Simulation summary

Formula	Space group	System	Method	Remark	Result
hydroxylated α-Al2O3(0001), with 15.3 bridging OH per nm²	-	band of the O-H stretch of hydrogen-bonded OH bonded to two Al (the higher in wavenumber of 2 such; one mode per cell) at the reacting site after the step O-H* + SiPh(OMe)3 → O-SiPh(OMe)2* + MeOH, 1.4 nm² cell	rev-vdW-DF2	such values missed their lab check in r2SCAN+rVV10; the product may have lower forms	band position (harmonic approximation) 3626 cm⁻¹
α-cristobalite SiO2(101) slab bearing 4.9 single silanols (≡Si-OH) per square nanometer of surface	-	band of the O-H stretch of OH bonded to Si (mixed with the O-H stretch of weakly hydrogen-bonded OH bonded to Si; the lower in wavenumber of 2 such; one mode per cell) at the reacting site before the step La-O-H* + HfCl4 → La-O-HfCl3* + HCl (earlier: LaCp3 binds at O-H and loses Cp as CpH, then H2O replaces the grafted group's Cp with OH, releasing CpH (twice)), cell covering 1.6 square nanometres	rev-vdW-DF2	such values missed their lab check in r2SCAN+rVV10; other bonds also changed, which the equation doesn't show	band position (harmonic approximation) 3630 cm⁻¹
GaAs	-	Si_Ga–As_Ga, charge +1, Cs symmetry, local vibrational mode: the highest of 3, mainly a stretch of As-Si	PBEsol at r2SCAN's lattice	the cell may be too small	harmonic vibrational frequency (64-site supercell, single k-point) 385 cm⁻¹
cubic Y2O3	Ia-3, #206	O_i–Ge_Y, charge +1, C1 symmetry, local vibrational mode: the only one found about its light atoms, mainly a stretch of O-O	HSE06 at r2SCAN's lattice	its lab check passed, but had no case like this	harmonic wavenumber ν̃ 995 cm⁻¹
wurtzite GaN	P63mc	O on N's site next to interstitial F, charge 0, Cs symmetry, local vibrational mode: the 2nd highest of 5, mostly of atoms other than the defect's O and F	DFT-r2SCAN	may lie within the host's longitudinal optical band	harmonic wavenumber ν̃ 766 cm⁻¹; harmonic vibrational frequency (72-site supercell, single k-point) 769 cm⁻¹
amorphous InGaZnO4 with 6.9 OH per nm²	-	band of the rock of CH3 bonded to Si (the 3rd highest in wavenumber of 3 such; one mode per cell) at the reacting site after the step O-H* + SiMe3(NMe2) → O-SiMe3* + HNMe2, 1.2 nm² cell	rev-vdW-DF2	such values missed their lab check in r2SCAN+rVV10; one small patch, and a learned potential made the glass; the product may have lower forms	band position (harmonic approximation) 641 cm⁻¹
zircon-type HfSiO4	-	Ti_Hf–F_O, charge 0, Cs symmetry, local vibrational mode: the only one, mainly a stretch of Si-F, in a phonon gap	HSE06 at r2SCAN's lattice	its lab check passed, but had no case like this	harmonic wavenumber ν̃ 757 cm⁻¹
bare Cu(100)	-	band of the antisymmetric C-H stretch of CH3 bonded to N (2 modes per cell) at the reacting site after the step SiMe3(NMe2) → SiMe3* + NMe2*, 1.0 nm² cell	DFT-PBEsol	such values missed their lab check in r2SCAN+rVV10; the product may have lower forms	intensity-weighted mean harmonic frequency 2926 cm⁻¹